DFT results

ST12 Ge | derived from a search for surface states (r2SCAN) (remark: may differ on a face or cut of like energy) | share of the crystal's semilocal gap that the face keeps: 44 %
rock-salt BaTe | derived from a search for surface states (r2SCAN+rVV10) | share of the crystal's semilocal gap that the face keeps: 97 %
Zn₂HgSe₃ (Cc) | derived from a search for surface states (r2SCAN+rVV10) (remark: may differ on a face or cut of like energy) | share of the crystal's semilocal gap that the face keeps: 97 %
ZnCu₂SiTe₂Se₂ (C2) | derived from a search for surface states (r2SCAN) | share of the crystal's semilocal gap that the face keeps: 0.00 %
SnZnAg₂S₄ (I4̄2m) | derived from a search for surface states (r2SCAN) | share of the crystal's semilocal gap that the face keeps: 100 %
La₄Ba₃O₉ (R3) | derived from a search for surface states (r2SCAN) (remark: may differ on a face or cut of like energy; a learned potential puts a cut that couldn't be used 0.19 J/m² lower) | share of the crystal's semilocal gap that the face keeps: 69 %
Be₂Ge₂AsP₃ (C2) | derived from a search for surface states (r2SCAN+rVV10) (remark: may differ on a face or cut of like energy) | share of the crystal's semilocal gap that the face keeps: 55 %
Cu2GaAlS4 (I-4) | derived from a search for surface states (r2SCAN) (remark: may differ on a face or cut of like energy) | share of the crystal's semilocal gap that the face keeps: 100 %
Cd₂MgS₃ (Cmc2₁) | derived from a search for surface states (r2SCAN+rVV10) (remark: may differ on a face or cut of like energy) | share of the crystal's semilocal gap that the face keeps: 97 %
Zn3WN4 (Pmn21) | derived from a search for surface states (r2SCAN) (remark: may differ on a face or cut of like energy) | share of the crystal's semilocal gap that the face keeps: 94 %
Cd3BeSe4 (I-42m) | derived from a search for surface states (r2SCAN) (remark: may differ on a face or cut of like energy) | share of the crystal's semilocal gap that the face keeps: 100 %
TmAgS2 (I41md) | derived from a search for surface states (r2SCAN) (remark: a learned potential puts a cut that couldn't be used 0.08 J/m² lower; 4f levels left out) | share of the crystal's semilocal gap that the face keeps: 96 %
Sr₃Si₂As₄ (C2/c) | derived from a search for surface states (r2SCAN) | share of the crystal's semilocal gap that the face keeps: 100 %
IrSbSe₄ (C2/m) | derived from a search for surface states (r2SCAN) | share of the crystal's semilocal gap that the face keeps: 100 %
PrB₂O₄Cl (P1̄) | derived from a search for surface states (r2SCAN) (remark: 4f levels left out) | share of the crystal's semilocal gap that the face keeps: 97 %
defect chalcopyrite Ga₂ZnSe₄ (I4̄) | derived from a search for surface states (r2SCAN) (remark: may differ on a face or cut of like energy) | share of the crystal's semilocal gap that the face keeps: 66 %
InSc₃S₆ (Fdd2) | derived from a search for surface states (r2SCAN+rVV10) (remark: a learned potential puts a cut that couldn't be used 0.06 J/m² lower) | share of the crystal's semilocal gap that the face keeps: 95 %
scheelite-type WBaO₄ (I4₁/a) | derived from a search for surface states (r2SCAN) | share of the crystal's semilocal gap that the face keeps: 98 %
Al₄SiC₄ (Pnma) | derived from a search for surface states (r2SCAN) (remark: may differ on a face or cut of like energy) | share of the crystal's semilocal gap that the face keeps: 0.00 %
Zr₄CaO₉ (C2/m) | derived from a search for surface states (r2SCAN) (remark: may differ on a face or cut of like energy; a learned potential puts a cut that couldn't be used 0.14 J/m² lower; the crystal distorts in a learned potential) | share of the crystal's semilocal gap that the face keeps: 92 %
PtGeS (Pca2₁) | derived from a search for surface states (r2SCAN) | share of the crystal's semilocal gap that the face keeps: 65 %
ZnMg₃Se₄ (P4̄3m) | derived from a search for surface states (r2SCAN+rVV10) | share of the crystal's semilocal gap that the face keeps: 98 %
In₂MgTe₄ (I4̄) | derived from a search for surface states (r2SCAN+rVV10) (remark: may differ on a face or cut of like energy) | share of the crystal's semilocal gap that the face keeps: 70 %
WNb₂Ba₄O₁₂ (R3m) | derived from a search for surface states (r2SCAN) (remark: a learned potential puts a cut that couldn't be used 0.38 J/m² lower) | share of the crystal's semilocal gap that the face keeps: 95 %
BiCaO₃ (P2₁/c) | derived from a search for surface states (r2SCAN) (remark: may differ on a face or cut of like energy; the crystal distorts in a learned potential) | share of the crystal's semilocal gap that the face keeps: 100 %
AlScN₂ (Pna2₁) | derived from a search for surface states (r2SCAN) (remark: may differ on a face or cut of like energy) | share of the crystal's semilocal gap that the face keeps: 76 %
Ga₂ZnGeN₄ (Pmn2₁) | derived from a search for surface states (r2SCAN) (remark: may differ on a face or cut of like energy) | share of the crystal's semilocal gap that the face keeps: 94 %
wurtzite CdTe (P6₃mc) | derived from a search for surface states (r2SCAN+rVV10) (remark: may differ on a face or cut of like energy) | share of the crystal's semilocal gap that the face keeps: 99 %
Al₂GaN₃ (Cm) | derived from a search for surface states (r2SCAN) (remark: may differ on a face or cut of like energy) | share of the crystal's semilocal gap that the face keeps: 72 %
GaCd₂CuTe₄ (I4̄2m) | derived from a search for surface states (r2SCAN) (remark: may differ on a face or cut of like energy) | share of the crystal's semilocal gap that the face keeps: 100 %
ScY₃O₆ (R3̄) | derived from a search for surface states (r2SCAN) (remark: may differ on a face or cut of like energy) | share of the crystal's semilocal gap that the face keeps: 60 %
WSn₃O₆ (R3̄) | derived from a search for surface states (r2SCAN) (remark: a learned potential puts a cut that couldn't be used 0.21 J/m² lower) | share of the crystal's semilocal gap that the face keeps: 100 %